DFT results

An O atom (bonded to 2 Ga and 1 Zn at 1.84 to 1.95 Å) (the lower in coupling of 2 such) in a-GaZnO (Ga:Zn = 1:2) (defect-free, quenched sample 4) was studied in r2SCAN with semicore states (remark: such values missed their lab check; a learned potential made the glass), where its quadrupole coupling C_Q of ¹⁷O equals 3.84 MHz.
Within HSE06 on r2SCAN geometries, an O atom (bonded to 2 In and 1 Ga; 3.66 Å from the defect) at interstitial H (charge -1; as a hydroxyl; nearest metals Ga at 2.3 Å, Ga at 2.6 Å, In at 2.7 Å, Ga at 2.8 Å and Ga at 3.1 Å) in amorphous In-Ga oxide (In:Ga = 1:5) (remark: such values missed their lab check; a learned potential made the glass; metals trap two of the electrons, and in HSE06 such forms are almost never as stable as charge +1) is found to have a quadrupole coupling C_Q of ¹⁷O of 4.46 MHz.
Within LAK on r2SCAN geometries, an O atom (bonded to 3 In; 3.46 Å from the defect) at interstitial H (charge +1; as a hydroxyl; nearest metals In at 2.6 Å, In at 2.7 Å, In at 3.1 Å, In at 3.3 Å and In at 3.4 Å) in amorphous In2O3 (remark: such values missed their lab check; a learned potential made the glass; includes a lasting rearrangement of the glass) is found to have a quadrupole coupling C_Q of ¹⁷O of 3.81 MHz.
An O atom (bonded to 1 In and 2 Zn; to 1 In and 3 Zn without the defect; 3.05 Å from the defect) at an O vacancy holding one H (charge +1; as H on metal; the missing O was bonded to 2 In and 2 Zn; nearest metals Zn at 2.0 Å, In at 2.3 Å, In at 2.3 Å, Zn at 3.0 Å and Zn at 3.1 Å) in amorphous In-Ga-Zn-O (In:Ga:Zn = 2:1:3) was studied in LAK on r2SCAN geometries (remark: such values missed their lab check; a learned potential made the glass), where its quadrupole coupling C_Q of ¹⁷O equals 4.76 MHz.